DFT results

Tl4Ge7S3 (space group P-3m1, trigonal) was studied in r2SCAN+rVV10, where its ΔH_f equals -0.2 eV atom⁻¹. Within r2SCAN+rVV10, Cs2Sn2Te5 (space group C2/c) is found to have a ΔH_f of -0.6 eV atom⁻¹. Within r2SCAN, CaZr4P5 (space group R-3m, rhombohedral) is found to have a ΔH_f of -1.5 eV atom⁻¹. Within r2SCANh, Ca3MgS4 (space group P4/mmm, tetragonal) is found to have a ΔH_f of -2.3 eV atom⁻¹. Within r2SCAN+rVV10, ZnBe3Se4 (space group P-43m, cubic) is found to have a ΔH_f of -0.9 eV atom⁻¹. Within r2SCAN, BiV3O9 (space group C2221, orthorhombic) is found to have a ΔH_f of -2.3 eV atom⁻¹. Within r2SCAN, Ca2Y2Sc2ZrTiO12 (space group Pc) is found to have a ΔH_f of -3.7 eV atom⁻¹. Within HSE06, CsTa3O8 (space group R-3m, rhombohedral) is found to have a ΔH_f of -2.8 eV atom⁻¹. Sc3BO6 (space group Cmc21) was studied in r2SCAN+rVV10, where its ΔH_f equals -3.6 eV atom⁻¹. Cu2NiTiO4 (space group C2/c, monoclinic) was studied in r2SCAN+U, where its ΔH_f equals -1.8 eV atom⁻¹. Within r2SCAN, lithium peroxide (space group P21/c, monoclinic) is found to have a ΔH_f of -1.5 eV atom⁻¹. Experiment gives Li2O2 (P63/mmc) a formation enthalpy of -151.2 kcal/mol (298 K). Mg2AsI6Br (space group C2/m, monoclinic) was studied in HSE06, where its ΔH_f equals -0.9 eV atom⁻¹. Within r2SCAN, Ba2AuSn16 (space group C2/m) is found to have a ΔH_f of -0.2 eV atom⁻¹. La2ZrTiO4N2 (space group P21, monoclinic) was studied in r2SCAN, where its ΔH_f equals -3.0 eV atom⁻¹. chromium(II) fluoride (space group Pbcn, orthorhombic) was studied in r2SCAN+U, where its ΔH_f equals -2.7 eV atom⁻¹. As measured, CrF2 (monoclinic, P21/c) has a formation enthalpy of -775.3 kJ/mol (298 K). InV3O9 (space group C2/c) was studied in r2SCAN+U, where its ΔH_f equals -2.3 eV atom⁻¹.